Computed values

crystal, space group, theory, density of states within about 0.4 eV of the Fermi level [states/eV per atom]
HfNb17C15, Cm, HSE06 hybrid DFT, 0.275